Calculated properties

3R-TaSe$_2$ [R3m]; r2SCAN+rVV10; single-axis rms displacement u$_{rms}$ (Ta, 0 K): 0.031 Å; single-axis rms displacement u$_{rms}$ (Se, 0 K): 0.038 Å
SrBi$_2$Ta$_2$O$_9$ [Cmc2$_1$]; r2SCAN and r2SCAN+rVV10; optical permittivity ε$_{opt}$: 4.52; ε$_{ion}$: 29.8; refractive index: 2.13; optical anisotropy Δn: 0.064; normal-incidence reflectivity from ε$_∞$: 0.130; electronic dipole polarizability: 29.5 Å³ per formula unit [experimental value: electronic permittivity 5.3; SrBi2Ta2O9 (Cmc21): refractive index 2.25 (film, at 1064 nm)]